{"formula": "Nb3Al2C", "sg": "P4132, cubic", "xc": "phonons alone in r2SCAN, at 300 K", "electron MFP at 300 K (r²SCAN, incl. SOC correction if any) [nm]": 5.2, "intrinsic (phonon-limited) resistivity ρe-ph at T = 300 K (r²SCAN plus SOC correction, if any) [μΩ cm]": 71.83}
{"formula": "211 MAX phase Nb2AlC", "xc": "phonons alone in r2SCAN, at 300 K", "electron MFP at 300 K (r²SCAN, incl. SOC correction if any) [nm]": 8.8, "intrinsic (phonon-limited) resistivity ρe-ph at T = 300 K (r²SCAN plus SOC correction, if any) [μΩ cm]": 16.22}
{"formula": "Zr2InC MAX phase", "sg": "P63/mmc, hexagonal", "xc": "phonons alone in r2SCAN, at 300 K", "electron MFP at 300 K (r²SCAN, incl. SOC correction if any) [nm]": 14.3, "phonon contribution to the electrical resistivity at 300 K [μΩ cm]": 15.62}
{"formula": "CrB-type YGe", "xc": "phonons alone in r2SCAN, at 300 K", "electron MFP at 300 K (r²SCAN, incl. SOC correction if any) [nm]": 7.5, "intrinsic (phonon-limited) resistivity ρe-ph at T = 300 K (r²SCAN plus SOC correction, if any) [μΩ cm]": 28.23}
{"formula": "La3Pd4", "sg": "R-3, rhombohedral", "xc": "phonons alone in r2SCAN, at 300 K", "electron MFP at 300 K (r²SCAN, incl. SOC correction if any) [nm]": 3.1, "intrinsic (phonon-limited) resistivity ρe-ph at T = 300 K (r²SCAN plus SOC correction, if any) [μΩ cm]": 91.09}
{"formula": "PrMo2Si2C", "sg": "P4/mmm, tetragonal", "xc": "phonons alone in r2SCAN, at 300 K", "electron MFP at 300 K (r²SCAN, incl. SOC correction if any) [nm]": 3.5, "intrinsic (phonon-limited) resistivity ρe-ph at T = 300 K (r²SCAN plus SOC correction, if any) [μΩ cm]": 52.68}
{"formula": "ditungsten carbide (W2C)", "sg": "P-31m, trigonal", "xc": "the Boltzmann equation for a metal (on r2SCAN's electron-phonon coupling, with PBEsol's spin-orbit correction)", "electron MFP at 300 K (r²SCAN, incl. SOC correction if any) [nm]": 2.0, "intrinsic (phonon-limited) resistivity ρe-ph at T = 300 K (r²SCAN plus SOC correction, if any) [μΩ cm]": 60.71, "line resistivity at 8 nm linewidth and 300 K (square cross-section, r2SCAN with any spin-orbit coupling correction) [μΩ cm]": 67.8, "r2SCAN Drude scattering time τ of electrons at 300 K, including any SOC correction [fs]": 4.0, "ρ_max/ρ_min over directions (r2SCAN, SOC-corrected where applicable)": 1.11, "r2SCAN electron-phonon resistivity at 300 K in the lowest-resistivity direction, including any SOC correction [μΩ cm]": 56.72}
{"formula": "Ca7LaN3", "sg": "P3m1, trigonal", "xc": "phonons alone in r2SCAN, at 300 K", "electron MFP at 300 K (r²SCAN, incl. SOC correction if any) [nm]": 18.9, "intrinsic (phonon-limited) resistivity ρe-ph at T = 300 K (r²SCAN plus SOC correction, if any) [μΩ cm]": 19.95}
{"formula": "ordered ZrSn0.5Si1.5", "sg": "Pmmn, orthorhombic", "xc": "the Boltzmann equation for a metal (on r2SCAN's electron-phonon coupling, with PBEsol's spin-orbit correction)", "electron MFP at 300 K (r²SCAN, incl. SOC correction if any) [nm]": 10.2, "intrinsic (phonon-limited) resistivity ρe-ph at T = 300 K (r²SCAN plus SOC correction, if any) [μΩ cm]": 28.62, "line resistivity at 8 nm linewidth and 300 K (square cross-section, r2SCAN with any spin-orbit coupling correction) [μΩ cm]": 44.7, "r2SCAN Drude scattering time τ of electrons at 300 K, including any SOC correction [fs]": 15.5, "ratio of the largest to the smallest principal resistivity": 4.23, "phonon-limited resistivity along the most conductive direction at 300 K [μΩ cm]": 20.38}
{"formula": "CaCo2Si2", "sg": "I4/mmm", "xc": "phonons alone in r2SCAN, at 300 K", "electron MFP at 300 K (r²SCAN, incl. SOC correction if any) [nm]": 14.7, "intrinsic (phonon-limited) resistivity ρe-ph at T = 300 K (r²SCAN plus SOC correction, if any) [μΩ cm]": 11.53}
{"formula": "Sc4AsTe3", "sg": "Cmmm, orthorhombic", "xc": "the Boltzmann equation for a metal (on r2SCAN's electron-phonon coupling, with PBEsol's spin-orbit correction)", "electron MFP at 300 K (r²SCAN, incl. SOC correction if any) [nm]": 5.3, "intrinsic (phonon-limited) resistivity ρe-ph at T = 300 K (r²SCAN plus SOC correction, if any) [μΩ cm]": 45.52, "line resistivity at 8 nm linewidth and 300 K (square cross-section, r2SCAN with any spin-orbit coupling correction) [μΩ cm]": 58.4, "r2SCAN Drude scattering time τ of electrons at 300 K, including any SOC correction [fs]": 12.4, "ratio of the largest to the smallest principal resistivity": 1.67, "phonon-limited resistivity along the most conductive direction at 300 K [μΩ cm]": 37.45}
{"formula": "ordered Hf0.25Ti0.75N", "sg": "Cmmm, orthorhombic", "xc": "the Boltzmann equation for a metal (on r2SCAN's electron-phonon coupling, with PBEsol's spin-orbit correction)", "electron MFP at 300 K (r²SCAN, incl. SOC correction if any) [nm]": 3.2, "intrinsic (phonon-limited) resistivity ρe-ph at T = 300 K (r²SCAN plus SOC correction, if any) [μΩ cm]": 23.17, "line resistivity at 8 nm linewidth and 300 K (square cross-section, r2SCAN with any spin-orbit coupling correction) [μΩ cm]": 27.3, "r2SCAN Drude scattering time τ of electrons at 300 K, including any SOC correction [fs]": 4.4, "ρ_max/ρ_min over directions (r2SCAN, SOC-corrected where applicable)": 1.11, "r2SCAN electron-phonon resistivity at 300 K in the lowest-resistivity direction, including any SOC correction [μΩ cm]": 22.32}
{"formula": "CaIn5O8", "sg": "F-43m, cubic", "xc": "phonons alone in r2SCAN, at 300 K", "electron MFP at 300 K (r²SCAN, incl. SOC correction if any) [nm]": 3.1, "phonon contribution to the electrical resistivity at 300 K [μΩ cm]": 162.44}